First-principles data

Formula	Symmetry	Case	Theory	Remark	Result
OH-terminated α-cristobalite SiO2(101) bearing 4.9 single Si–OH groups per square nanometer	-	C atom (in C4H11O3Si; bonded to 3 H and C; one of 2 alike) of the adsorbed product of the step O-Si(OEt)3* + H2O → O-Si(OH)(OEt)2* + EtOH (earlier: Si(OEt)4 binds at O-H and loses OEt as EtOH), coverage = 0.61/nm2	r²SCAN on r²SCAN+rVV10 geometries	the product may have lower forms	ground-state q_Bader(C) 0.03 e; Bader atomic charge q(C) in the core-hole final state, hole charge counted -1.12 e; gain in QTAIM electron population of the adsorbate due to the core hole (exaggerates the charge transfer) 0.05; initial-state ΔBE(C 1s) range across like atoms (max − min) 0.08 eV
amorphous In-Zn oxide (In:Zn = 1:5)	-	Zn atom (neighbours O at 1.91, 1.95 and 1.96 Å; H at 1.73 Å; nearest metal Zn at 2.97 Å; 1.73 Å from the defect) at interstitial H (charge 0; as H on metal; nearest metals Zn at 1.7 Å, Zn at 1.7 Å, Zn at 2.4 Å, Zn at 2.7 Å and Zn at 2.8 Å)	LAK on r²SCAN geometries	a learned potential made the glass; the isotropic part lacks core polarization; this form is never the stable one in HSE06	⁶⁷Zn Fermi contact coupling constant -28.9 MHz; principal ⁶⁷Zn hyperfine coupling constant of smallest magnitude -15.4 MHz; ⁶⁷Zn hyperfine coupling Ayy (intermediate-magnitude principal value) -29.4 MHz; largest-magnitude principal value of the ⁶⁷Zn hyperfine tensor -41.9 MHz
4H-carborundum	-	interstitial carbon adjacent to hydrogen at an interstitial site, 4H polytype, charge -1, on the C site with 4 Si at 1.88 to 1.90 Å, atom: C with 1 C at 1.47 Å and 3 Si at 1.76 to 1.94 Å, bonded to the defect's own C	HSE06 ΔSCF on r²SCAN geometries	such values missed their lab check	C 1s BE shift referenced to the same crystallographic site in the pristine host -1.54 eV; C 1s XPS chemical shift vs. the mean of all carbon sites in the defect-free crystal -1.57 eV
the gas-phase dissociation PBr3⁻ → PBr2⁻ + Br	-	-	ωB97M-V//ωB97X-D3(BJ)	not checked against measurements	fragmentation energy at 0 K 2.30 eV
TaRhP	Pnma	r2SCAN structure, axes b < a < c	DFT-HSE06	-	ballistic conductance per unit area across the (001) plane 0.449 ×10¹⁵ S/m²; ballistic conductance per unit area across the (100) plane 0.454 ×10¹⁵ S/m²; ballistic conductance per unit area across the (010) plane 0.466 ×10¹⁵ S/m²; ballistic conductance per unit area across the (110) plane 0.453 ×10¹⁵ S/m²; ballistic conductance per unit area across the (101) plane 0.447 ×10¹⁵ S/m²; ballistic conductance per unit area across the (011) plane 0.468 ×10¹⁵ S/m²
β-Si3N4(0001) (6.0 NH2/nm², 6.0 NH/nm²)	-	W atom (in C10H24N3W; bonded to 3 N, and to N of the surface) of the adsorbed product of the step N-H* + W(NtBu)2(NMe2)2 → N-W(NtBu)2(NMe2)* + HNMe2, coverage = 0.67/nm2	PBEsol ΔSCF on r²SCAN+rVV10 geometries	its lab check passed, but had no case like this; its calibration, in a metal, may not carry over; the product may have lower forms; less sure for a transition metal in a compound	W 4f7/2 BE (vs. E_vac of the adsorbate-free surface, one-point calibration to experiment) 37.03 eV
Hf0.5Zr0.5O2:(Y,Ta) in the polar Pca2₁ phase, on 6.25% and 6.25% of cation sites respectively	-	(001) layer strained biaxially by -2%, random alloy modelled by a single Hf14Zr14Y2Ta2O64 SQS, no domain walls, long axis as 1 and polarization direction as 3, fluorite taken as the nonpolar reference	DFT-PBEsol	not checked against measurements	C11 436 GPa; C22 392 GPa; C33 401 GPa; C23 148 GPa; C13 142 GPa; C12 195 GPa
low-density amorphous structure of InGaZnO4 at 4.75 grams per cubic centimetre	-	H atom (of a hydroxyl; nearest O at 0.999 and 1.68 Å; its O has In at 2.18 Å (which has 5 O), In at 2.26 Å (5 O), In at 2.28 Å (5 O)) at interstitial H (charge +1; as a hydroxyl; nearest metals In at 2.5 Å, In at 2.5 Å, Zn at 2.6 Å, In at 2.7 Å and In at 2.7 Å)	LAK on r²SCAN geometries	such values missed their lab check, which had only other elements; a learned potential made the glass	C_Q(²H) 0.189 MHz; EFG tensor asymmetry 0.05
RuF3* → RuF2* + F* on Ru(0001)	-	-	optB88-vdW//rev-vdW-DF2	this method puts whole depositions too far uphill	reaction energy at infinite separation of the adsorbed species 0.03 eV
Si (elemental silicon)	-	platinum at an interstitial site, uncharged	PBEsol (partly with r²SCAN force constants) + T-matrix and Boltzmann transport	the same calculation in r2SCAN missed its lab check; from a small supercell, whose images affect the defect strongly; rough, as an atom is too loosely held to be harmonic; rough, as it relaxed to another structure than r2SCAN's; that move may be an artifact of one k-point; rough, as its distortion may be an artifact of one k-point	critical defect concentration for a 10% drop in κL at 300 K 1.1e+18 per cm³; critical defect concentration for a 50% drop in κL at 300 K 2.4e+19 per cm³
clean Mo(110) versus NH2-terminated AlN(0001) with one quarter of the top Al atoms carrying NH3 instead	-	initial uptake of MoCl5 after the inhibitor pyridine (100 Pa; a layer with a one-molecule gap in each cell wherever it stays), precursor pressure at the surface 10 Pa	transition-state theory on r²SCAN+rVV10 (no better than guessing on published processes)	this method missed its lab check on sticking probabilities; first steps on ideal surfaces, not a film's selectivity; this approach missed its lab check on selectivity; uptake on AlN may be too low; uptake on Mo(110) may be too high	log10 of the uptake rate ratio of Mo(110) to AlN at 250 °C 3.2; log10 of the uptake rate ratio of Mo(110) to AlN at 400 °C 3.6; log10 of the uptake rate ratio of Mo(110) to AlN at 550 °C 3.7
bare monoclinic-phase HfO2 (-111) substrate	-	N atom (bonded to 2 C and Hf, and to Hf of the surface; N-C 1.46 to 1.48 Å, N-Hf 2.34 Å, N-surface Hf 2.38 Å) of intact adsorbed HfCp(NMe2)3, coverage = 0.76/nm2	PBEsol ΔSCF on r²SCAN+rVV10 geometries	not checked against measurements	nitrogen 1s binding energy relative to that of N bonded to 2 C and one Hf in cyclopentadienyl tris(dimethylamino)hafnium vapour 0.50 eV
bare TiN(100) surface	-	MoF6 adsorbed on a full inhibitor layer of butylphosphonic acid (bound by BuPO3H2 → PC4H10O3* + ½ H2; 5.6 per nm²), less one molecule per cell,, in-plane cell area 1.78 nm², pressure of the gas 10 Pa	transition-state theory on r²SCAN+rVV10	not checked against measurements; it binds more strongly between the inhibitors; the adsorbed precursor is ionized, so this holds only at about one per cell; with estimated vibrations	log10 θ_mol,eq (fractional, non-reactive) at 400 °C -0.2
gaseous NBr⁻	-	quartet, in loosely held pieces, anion of: nitrogen monobromide	PBE0-D3(BJ)//ωB97X-D3(BJ)	-	electronic energy difference E(doublet) − E(quartet) 0.27 eV
atomic O adsorbed on bare WC(0001), ending in W	-	adsorbate loading of 1.14 per nm²	r²SCAN+rVV10	-	net charge of the adsorbed species by Bader partitioning -1.15 e; adsorbate-induced work-function shift, Δφ 0.04 eV; size of the Hirshfeld-partitioned spin moment on the adsorbed species 0.00 μB
amorphous InGaZnO_x (In/Ga/Zn molar ratio 2/1/2)	-	In atom (bonded to 5 O; to 6 O without the defect; 2.50 Å from the defect) at an O vacancy holding one H (charge +1; as H on metal; the missing O was bonded to 3 In and 1 Ga; nearest metals Ga at 1.9 Å, In at 2.2 Å, In at 2.4 Å, In at 2.5 Å and Ga at 3.4 Å)	DFT-r2SCAN	such values missed their lab check, which had only other elements; a learned potential made the glass	C_Q (e²qQ/h) of ¹¹⁵In -189 MHz; EFG tensor asymmetry 0.80